DFT results

Within r²SCAN+rVV10, SnSe2 (space group I-42d) (at 600 K) is found to have a κph ∥ a of 0.53 W/mK, a κ_lat (b axis) of 0.53 W/mK and a lattice thermal conductivity along [001] of 0.90 W/mK.

monoclinic PdPrKO3 (space group C2/m) was studied in r²SCAN, where its rms displacement of K along the a axis at 298 K equals 0.104 angstrom, its K rms displacement from equilibrium along b, ⟨u_b²⟩^(1/2), at 298 K equals 0.126 angstrom, its rms thermal displacement of K atoms parallel to c at 298 K equals 0.106 angstrom, its rms displacement of Pr along the a axis at 298 K equals 0.063 angstrom, its Pr rms displacement from equilibrium along b, ⟨u_b²⟩^(1/2), at 298 K equals 0.070 angstrom and its rms thermal displacement of Pr atoms parallel to c at 298 K equals 0.091 angstrom.

Within HSE06+SOC, conduction electrons in scheelite-type zirconium(IV) silicate (remark: The electrons are so heavy that they may hop rather than move in bands, which the calculation assumes) is found to have a thermopower S with 1e+18 carriers/cm³ at 600 K of -850 μV K⁻¹, a thermopower S with 1e+19 carriers/cm³ at 600 K of -652 μV K⁻¹, a thermopower S with 1e+20 carriers/cm³ at 600 K of -453 μV K⁻¹ and a thermopower S with 1e+21 carriers/cm³ at 600 K of -254 μV K⁻¹.

CsPaF6 (space group R-3) was studied in r²SCAN, where its rms vibrational amplitude of cesium along a single axis at T = 298 K equals 0.183 angstrom, its rms vibrational amplitude of protactinium along a single axis at T = 298 K equals 0.169 angstrom and its rms vibrational amplitude of fluorine along a single axis at T = 298 K equals 0.214 angstrom.

Within r²SCAN+rVV10, orthorhombic ThBaBr6 (space group Pmma) (temperature: 300 K) is found to have an upper cut-off frequency enclosing 50% of the integrated spectral thermal conductivity κ(ω) for 100 nm grains of 30 cm^-1 and an upper cut-off frequency enclosing 90% of the integrated spectral thermal conductivity κ(ω) for 100 nm grains of 100 cm^-1.

MgSnTe2 (space group P3m1) was studied in r²SCAN+rVV10, where its mean phonon frequency ⟨ω⟩ for Mg atoms equals 219 cm^-1, its mean phonon frequency ⟨ω⟩ for Sn atoms equals 83 cm^-1 and its mean phonon frequency ⟨ω⟩ for Te atoms equals 88 cm^-1.

triclinic AlGaMgTe3Se (space group P1) was studied in r²SCAN+SOC, where its thermopower S (undoped, best-conducting direction, 900 K) equals -230 μV K⁻¹, its undoped Seebeck coefficient along the second-best conducting direction at 900 K equals -421 μV K⁻¹ and its undoped Seebeck coefficient along the third-best conducting direction at 900 K equals -814 μV K⁻¹.

monoclinic copper metagermanate (space group P2_1/c) (temperature: 600 K) was studied in r²SCAN, where its third-order force as a percentage of the second-order force for classical thermal displacements equals 20, its percentage contribution of four-phonon processes to the scattering of heat-carrying phonons equals 9 and its percentage contribution of tunneling to thermal conductivity equals 12.

pyrostilpnite silver orthothioantimonite was studied in r²SCAN+SOC, where its thermopower S (undoped, best-conducting direction, 900 K) equals -398 μV K⁻¹, its undoped Seebeck coefficient along the second-best conducting direction at 900 K equals -617 μV K⁻¹ and its undoped Seebeck coefficient along the third-best conducting direction at 900 K equals -430 μV K⁻¹.

Within r²SCAN+U, BaVSi2O7 (space group Cmcm) is found to have an isochoric specific heat capacity (298 K) of 0.520 kJ/(kg K).

Within r²SCAN, tetragonal Al4Bi2BaO12 (space group I4/m) (temperature: 600 K) is found to have an upper cut-off frequency enclosing 50% of the integrated spectral thermal conductivity κ(ω) for 100 nm grains of 59 cm^-1 and an upper cut-off frequency enclosing 90% of the integrated spectral thermal conductivity κ(ω) for 100 nm grains of 307 cm^-1.

orthorhombic titanium(III) oxybromide (space group Pmmn) (temperature: 300 K) was studied in r²SCAN+U+rVV10, where its κ_lat equals 9.4 W/mK, its lattice thermal conductivity without isotope scattering equals 9.6 W/mK, its lattice thermal conductivity of a polycrystal with 100 nm grains equals 6.6 W/mK, its lattice thermal diffusivity αL equals 5.0 mm²/s, its ρc_v equals 1.87 MJ/(m³ K) and its heat-capacity-weighted anharmonic linewidth (% of frequency) equals 1.8.